{"compound": "O-covered Au(111) at a coverage of 10.3 O atoms/nm², starting from the clean surface", "system": "reaction H2O(g) → O(surface) + H2(g), lateral cell area of 0.87 nm²", "method": "RPBE//r2SCAN+rVV10", "remark": "r2SCAN+rVV10 missed its lab check; a rebuilt layer, which a real surface needn't reach", "mean ΔE_rxn from zero up to this coverage [eV]": 2.55}
{"compound": "Ge(111), with one Cl on each top Ge atom, after adsorbing 0.8 O per nm²", "system": "reaction 1/2 O2(g) → O(surface), 1.25 nm² cell", "method": "RPBE//r2SCAN+rVV10", "remark": "r2SCAN+rVV10 missed its lab check on metals; a rebuilt layer, which a real surface needn't reach", "mean ΔE_rxn from zero up to this coverage [eV]": -0.88}
{"compound": "fluorinated anatase TiO2(001), with 4.7 terminal F per nm², after adsorbing 3.1 HF per nm²", "system": "reaction HF(g) → HF(surface, split or whole), 1.28 nm² cell", "method": "HSE06//r2SCAN+rVV10", "remark": "not checked against measurements; a rebuilt layer, which a real surface needn't reach", "mean ΔE_rxn from zero up to this coverage [eV]": -1.00, "average ΔE of reaction over the coverage range from 1.6 per nm² to the present coverage [eV]": -0.99}
{"compound": "α-quartz SiO2(10-10) with 7.6 vicinal silanols per nm², after adsorbing 0.8 HF per nm²", "system": "reaction HF(g) → HF(surface, split or whole), lateral cell area of 1.31 nm²", "method": "HSE06//r2SCAN+rVV10", "remark": "not checked against measurements", "mean ΔE_rxn from zero up to this coverage [eV]": -0.64}
{"compound": "AlN(10-10) passivated by one NH2 on each outermost Al and one H on each outermost N, after replacing 2.2 NH2 per nm² by Br", "system": "reaction NH2(surface) + HBr(g) → Br(surface) + NH3(g), lateral cell area of 0.93 nm²", "method": "RPA@PBEsol//r2SCAN+rVV10", "remark": "not checked against measurements", "mean ΔE_rxn from zero up to this coverage [eV]": -0.92}
{"compound": "rearranged configuration of a-Ta2O5 with surface OH after HCl adsorption at 6.3 molecules/nm²", "system": "reaction HCl(g) → HCl(surface, split or whole), lateral cell area of 1.27 nm²", "method": "rev-vdW-DF2//r2SCAN+rVV10", "remark": "not checked against measurements; a rebuilt layer, which a real surface needn't reach; one patch of a glass that a learned potential made; the starting surface has a lower form", "mean ΔE_rxn from zero up to this coverage [eV]": -0.79, "average ΔE of reaction over the coverage range from 4.7 per nm² to the present coverage [eV]": -0.42}
{"compound": "N-covered NiAl(110) at a coverage of 13.0 N atoms/nm², starting from the clean surface", "system": "reaction NH3(g) → N(surface) + 3/2 H2(g), lateral cell area of 0.92 nm²", "method": "RPBE//r2SCAN+rVV10", "remark": "r2SCAN+rVV10 missed its lab check; a rebuilt layer, which a real surface needn't reach; its electronic state is in doubt; r2SCAN+rVV10's magnetism here may be an artefact", "mean ΔE_rxn from zero up to this coverage [eV]": 0.67}
{"compound": "initially bare Si(100), with buckled dimers (p(2×2)), after adsorbing 0.8 S per nm²", "system": "reaction H2S(g) → S(surface) + H2(g), 1.18 nm² cell", "method": "HSE06//r2SCAN+rVV10", "remark": "r2SCAN+rVV10 missed its lab check on metals", "mean ΔE_rxn from zero up to this coverage [eV]": -1.50}
{"compound": "GaN(10-10) passivated by one OH on each outermost Ga and one H on each outermost N, after replacing 1.0 OH per nm² by Br", "system": "reaction OH(surface) + 1/2 Br2(g) → Br(surface) + 1/2 O2(g) + 1/2 H2(g), lateral cell area of 0.99 nm²", "method": "RPBE//r2SCAN+rVV10", "remark": "not checked against measurements", "mean ΔE_rxn from zero up to this coverage [eV]": 1.35}
{"compound": "S-covered Ir(100) at a coverage of 13.6 S atoms/nm², starting from the clean surface", "system": "reaction 1/2 S2(g) → S(surface), lateral cell area of 1.18 nm²", "method": "RPBE//r2SCAN+rVV10", "remark": "r2SCAN+rVV10 missed its lab check; a rebuilt layer, which a real surface needn't reach", "mean ΔE_rxn from zero up to this coverage [eV]": -1.36, "average ΔE of reaction over the coverage range from 10.2 per nm² to the present coverage [eV]": 0.10}
{"compound": "(111) surface of cubic bixbyite Y2O3, initially clean, after substitution of 2 Br for each of 6.2 O atoms per nm²", "system": "reaction O(surface) + 2 HBr(g) → 2 Br(surface) + H2O(g), lateral cell area of 1.94 nm²", "method": "r2SCAN+rVV10", "remark": "not checked against measurements; a rebuilt layer, which a real surface needn't reach", "mean ΔE_rxn from zero up to this coverage [eV]": -2.12, "average ΔE of reaction over the coverage range from 4.6 per nm² to the present coverage [eV]": -0.62}
{"compound": "initially bare ZrN(100), after adsorbing 9.5 F per nm²", "system": "reaction F(g) → F(surface), 0.84 nm² cell", "method": "r2SCAN+rVV10", "remark": "not checked against measurements; a rebuilt layer, which a real surface needn't reach; its electronic state is in doubt", "mean ΔE_rxn from zero up to this coverage [eV]": -5.81}
{"compound": "reconstructed fluorinated wurtzite ZnO(10-10) surface bearing F, after adsorption of 1.5 HF molecules per nm²", "system": "reaction HF(g) → HF(surface, split or whole), lateral cell area of 1.34 nm²", "method": "HSE06//r2SCAN+rVV10", "remark": "not checked against measurements; a rebuilt layer, which a real surface needn't reach", "mean ΔE_rxn from zero up to this coverage [eV]": -0.56, "average ΔE of reaction over the coverage range from 0.7 per nm² to the present coverage [eV]": -0.53}
{"compound": "initially clean rutile GeO2(110) with 1.9 O atoms per nm² each replaced by 2 Br atoms", "system": "reaction O(surface) + Br2(g) → 2 Br(surface) + 1/2 O2(g), lateral cell area of 1.07 nm²", "method": "rev-vdW-DF2//r2SCAN+rVV10", "remark": "not checked against measurements; sensitive to the slab's thickness", "mean ΔE_rxn from zero up to this coverage [eV]": 0.39}
{"compound": "initially unmodified, bare monoclinic WO3(001) in which 5.5 O per square nanometre have each given way to 2 F", "system": "reaction O(surface) + 2 HF(g) → 2 F(surface) + H2O(g), lateral cell area of 1.08 nm²", "method": "rev-vdW-DF2//r2SCAN+rVV10", "remark": "not checked against measurements; a rebuilt layer, which a real surface needn't reach", "mean ΔE_rxn from zero up to this coverage [eV]": -0.56, "average ΔE of reaction over the coverage range from 3.7 per nm² to the present coverage [eV]": -0.18}
{"compound": "Cl-substituted TiO2-terminated tetragonal SrTiO3(001), initially bare, with 7.4 O per nm² each swapped for 2 Cl", "system": "reaction O(surface) + 2 HCl(g) → 2 Cl(surface) + H2O(g), lateral cell area of 1.21 nm²", "method": "(RPA+rSE)@PBEsol//r2SCAN+rVV10", "remark": "not checked against measurements; a rebuilt layer, which a real surface needn't reach; rSE may overbind here", "mean ΔE_rxn from zero up to this coverage [eV]": -0.84}
{"compound": "initially clean rutile SnO2(110) with 7.0 O atoms per nm² each replaced by 2 F atoms", "system": "reaction O(surface) + 2 HF(g) → 2 F(surface) + H2O(g), lateral cell area of 1.29 nm²", "method": "RPA@PBEsol//r2SCAN+rVV10", "remark": "not checked against measurements; a rebuilt layer, which a real surface needn't reach; sensitive to the slab's thickness", "mean ΔE_rxn from zero up to this coverage [eV]": -1.04}
{"compound": "hydroxylated α-Al2O3(1-102), with 4.1 terminal OH and 4.1 bridging OH per nm², after adsorbing 6.6 HCl per nm²", "system": "reaction HCl(g) → HCl(surface, split or whole), lateral cell area of 1.22 nm²", "method": "rev-vdW-DF2//r2SCAN+rVV10", "remark": "not checked against measurements; a rebuilt layer, which a real surface needn't reach; the starting surface has a lower form", "mean ΔE_rxn from zero up to this coverage [eV]": -1.24, "average ΔE of reaction over the coverage range from 4.9 per nm² to the present coverage [eV]": -0.30}
{"compound": "initially bare 4H-SiC(11-20), after adsorbing 22.4 H per nm²", "system": "reaction H(g) → H(surface), 1.07 nm² cell", "method": "RPBE//r2SCAN+rVV10", "remark": "r2SCAN+rVV10 missed its lab check on metals; a rebuilt layer, which a real surface needn't reach", "mean ΔE_rxn from zero up to this coverage [eV]": -2.96}
{"compound": "Br-covered Rh(100) at a coverage of 10.5 Br atoms/nm², starting from the clean surface", "system": "reaction HBr(g) → Br(surface) + 1/2 H2(g), lateral cell area of 1.15 nm²", "method": "RPBE//r2SCAN+rVV10", "remark": "r2SCAN+rVV10 missed its lab check; a rebuilt layer, which a real surface needn't reach; r2SCAN+rVV10's magnetism here may be an artefact", "mean ΔE_rxn from zero up to this coverage [eV]": -0.55}
{"compound": "half-monolayer (2×1)-O structure on W(110), with O in threefold-coordinated hollows, after adsorbing Cl at an areal density of 14.2 × 10¹⁴ cm⁻²", "system": "reaction 1/2 Cl2(g) → Cl(surface), lateral cell area of 1.13 nm²", "method": "r2SCAN+rVV10", "remark": "this method missed its lab check; a rebuilt layer, which a real surface needn't reach", "mean ΔE_rxn from zero up to this coverage [eV]": -1.58, "average ΔE of reaction over the coverage range from 10.6 per nm² to the present coverage [eV]": -1.03}
{"compound": "diamond(100)-(2×1), with one H on each dimer atom, after adsorbing 2.0 O per nm²", "system": "reaction 1/2 O2(g) → O(surface), lateral cell area of 1.01 nm²", "method": "HSE06//r2SCAN+rVV10", "remark": "r2SCAN+rVV10 missed its lab check on metals; a rebuilt layer, which a real surface needn't reach", "mean ΔE_rxn from zero up to this coverage [eV]": -1.65, "average ΔE of reaction over the coverage range from 1.0 per nm² to the present coverage [eV]": -1.73}
{"compound": "5.8 HF nm⁻² on initially bare hexagonal La2O3(0001)", "system": "reaction HF(g) → HF(surface, split or whole), lateral cell area of 1.20 nm²", "method": "rev-vdW-DF2//r2SCAN+rVV10", "remark": "not checked against measurements; a rebuilt layer, which a real surface needn't reach", "mean ΔE_rxn from zero up to this coverage [eV]": -2.33, "average ΔE of reaction over the coverage range from 3.3 per nm² to the present coverage [eV]": -2.55}
{"compound": "F-covered Nb(110) at a coverage of 13.0 F atoms/nm², starting from the clean surface", "system": "reaction F(g) → F(surface), lateral cell area of 0.92 nm²", "method": "r2SCAN+rVV10", "remark": "this method missed its lab check", "mean ΔE_rxn from zero up to this coverage [eV]": -6.00}
{"compound": "initially bare Si0.5Ge0.5(100), with buckled dimers (p(2×2)), after adsorbing 1.6 O per nm²", "system": "reaction 1/2 O2(g) → O(surface), 1.23 nm² cell", "method": "RPBE//r2SCAN+rVV10", "remark": "r2SCAN+rVV10 missed its lab check on metals; a rebuilt layer, which a real surface needn't reach; one random arrangement of the alloy", "mean ΔE_rxn from zero up to this coverage [eV]": -3.18, "average ΔE of reaction over the coverage range from 0.8 per nm² to the present coverage [eV]": -3.15}
{"compound": "hydroxylated monoclinic ZrO2(001), with 7.5 bridging OH per nm², after replacing 1.9 OH per nm² by Cl", "system": "reaction OH(surface) + 1/2 Cl2(g) → Cl(surface) + 1/2 O2(g) + 1/2 H2(g), 1.07 nm² cell", "method": "r2SCAN+rVV10", "remark": "not checked against measurements", "mean ΔE_rxn from zero up to this coverage [eV]": 1.52}
{"compound": "initially bare α-MoO3(010), after replacing 0.8 O per nm² by S", "system": "reaction O(surface) + H2S(g) → S(surface) + H2O(g), lateral cell area of 1.29 nm²", "method": "RPA@PBEsol//r2SCAN+rVV10", "remark": "not checked against measurements; the slab may be too thin", "mean ΔE_rxn from zero up to this coverage [eV]": -0.21}
{"compound": "hydroxyl-covered MgO(111) with a starting bridging OH coverage of 13.1 nm⁻², after ligand exchange of 1.1 OH per nm² for Br", "system": "reaction OH(surface) + HBr(g) → Br(surface) + H2O(g), lateral cell area of 0.92 nm²", "method": "HSE06//r2SCAN+rVV10", "remark": "not checked against measurements", "mean ΔE_rxn from zero up to this coverage [eV]": -0.44}
{"compound": "O-covered Ag(111) at a coverage of 27.8 O atoms/nm², starting from the clean surface", "system": "reaction O(g) → O(surface), lateral cell area of 0.86 nm²", "method": "RPBE//r2SCAN+rVV10", "remark": "r2SCAN+rVV10 missed its lab check; a rebuilt layer, which a real surface needn't reach; the slab may be too thin", "mean ΔE_rxn from zero up to this coverage [eV]": -2.84}
{"compound": "initially bare TiN(100), after adsorbing 1.4 S per nm²", "system": "reaction 1/2 S2(g) → S(surface), 0.71 nm² cell", "method": "r2SCAN+rVV10", "remark": "not checked against measurements; a rebuilt layer, which a real surface needn't reach", "mean ΔE_rxn from zero up to this coverage [eV]": -1.77}
{"compound": "Br-covered Pd(111) at a coverage of 15.3 Br atoms/nm², starting from the clean surface", "system": "reaction Br(g) → Br(surface), lateral cell area of 0.79 nm²", "method": "r2SCAN+rVV10", "remark": "this method missed its lab check; a rebuilt layer, which a real surface needn't reach; its electronic state is in doubt; r2SCAN+rVV10's magnetism here may be an artefact", "mean ΔE_rxn from zero up to this coverage [eV]": -2.32}
{"compound": "TiSi2(C54)(001), rearranged from the bare surface, at 7.7 adsorbed F per nm²", "system": "reaction F(g) → F(surface), lateral cell area of 1.57 nm²", "method": "r2SCAN+rVV10", "remark": "not checked against measurements; a rebuilt layer, which a real surface needn't reach", "mean ΔE_rxn from zero up to this coverage [eV]": -5.32}